With r2SCAN+rVV10, we obtain for polar orthorhombic (Pca21) ZrO2 with Ga on 6.25% of the cation sites and compensating vacancies on 1.56% of the O sites ((001) film at -3% biaxial strain, one quasi-random Zr30Ga2O63 cell, lowest unconstrained path found for polarization reversal in 32 formula units) a V‡ per cation site of 32.38 Å³ and a theoretical Eg (at the transition state) of 3.98 eV.
With r2SCAN+rVV10, we obtain for Li-Ta co-doped h-BN-like GaN (16.7% Li, 16.7% Ta of cation sites), constrained to be planar (unstressed, disorder represented by a single Ga32Li8Ta8N48 quasirandom cell) a cell volume normalised by the number of cation sites of 22.64 Å³ and a c/a of 1.351.
Calculations on layered hexagonal (held flat) AlN with Mg on 12.5% of the cation sites and Hf on 12.5% of the cation sites, with the dopants confined to every second basal plane (stress-free, Al36Mg6Hf6N48 cell) with r2SCAN+rVV10 yield a cell volume normalised by the number of cation sites of 21.09 Å³ and a c/a of 1.256.
Calculations on Zn-Si co-doped wurtzite Al0.75Sc0.25N with 4.17% Zn and 4.17% Si on the cation sites (σ = 0, Al32Sc12Si2Zn2N48 SQS (one configuration), lowest path found for P reversal of 48 f.u., no constraint on the path) with r2SCAN+rVV10 yield a V‡ per cation site of 22.66 Å³, a c/a (TS) of 1.532 and a theoretical Eg (at the transition state) of 2.81 eV.
With r2SCAN+rVV10, we obtain for Tm-substituted polar orthorhombic ZrO2 with Tm on 6.25% of cation sites and 1.56% of the O sites vacant to compensate it (σ = 0, one Zr30Tm2O63 SQS supercell, coherent polarization reversal with polar/spacer layer exchange) (remark: 4f levels left out) a V‡ per cation site of 34.20 Å³ and a theoretical Eg (at the transition state) of 4.06 eV.
With r2SCAN+rVV10, we obtain for wurtzite GaN with Mg on 8.33% of the cation sites and Zr on 8.33% of the cation sites ((0001) film at +2% biaxial strain, one quasi-random Ga40Mg4Zr4N48 cell, uniform polarization reversal through the layered hexagonal structure) a V‡ per cation site of 22.61 Å³, a c/a (TS) of 1.457 and a theoretical Eg (at the transition state) of 1.88 eV.
Calculations on Hf0.5Zr0.5O2 (polar orthorhombic, No. 29) doped with Sr and Nb on 6.25% and 12.5% of the cation sites respectively (σ = 0, Hf13Zr13Nb4Sr2O64 SQS (one configuration), lowest path found for P reversal of 32 f.u., no constraint on the path) with r2SCAN+rVV10 yield a V‡ per cation site of 34.06 Å³ and a theoretical Eg (at the transition state) of 3.50 eV.
Calculations on Zn-Si co-doped h-BN-like GaN (8.33% Zn, 8.33% Si of cation sites), constrained to be planar (Ga40Zn4Si4N48 SQS supercell, one configuration, coherent with wurtzite (0001) at 0% biaxial strain) with r2SCAN+rVV10 yield a cell volume normalised by the number of cation sites of 21.65 Å³, a c/a of 1.581 and an average in-plane normal stress, (σ1 + σ2)/2, tension positive of -18.1 GPa.
Calculations on Mg-Zr co-doped wurtzite Al0.75Sc0.25N with 4.17% Mg and 4.17% Zr on the cation sites (σ = 0, Al32Sc12Zr2Mg2N48 SQS (one configuration), lowest path found for P reversal of 48 f.u., no constraint on the path) with r2SCAN+rVV10 yield a V‡ per cation site of 23.21 Å³, a c/a (TS) of 1.514 and a theoretical Eg (at the transition state) of 3.16 eV.
Calculations on zinc and zirconium co-doped zinc blende Al0.75Sc0.25N, 2.08 at.% Zn and 2.08 at.% Zr on the cation sublattice (unstressed, disorder represented by a single Al34Sc12ZrZnN48 quasirandom cell) with r2SCAN+rVV10 yield a cell volume normalised by the number of cation sites of 22.89 Å³.